Within optB88-vdW, tetragonal GaBP2 (P-4m2) is found to have a lowest optical phonon at the zone centre (negative if imaginary) of 165.0 cm⁻¹.